{"formula": "bare Cu(111)", "case": "reaction Ta(NtBu)(NMe2)3 → Ta(NtBu)(NMe2)2* + NMe2* (Ta(NtBu)(NMe2)3 = (tert-butylimido)tris(dimethylamido)tantalum), 1.48 nm² cell", "xc": "r2SCAN+rVV10", "Bader atomic charge of the Cu atom taking part in the reaction, at the transition state [e]": 0.16, "Bader atomic charge of the Ta atom taking part in the reaction, at the transition state [e]": 2.25, "Bader atomic charge of the N atom taking part in the reaction, at the transition state [e]": -1.14}